Computed values

Ra₂SrS₃ in Immm by SOGGA11 => formation energy -1.83 eV per atom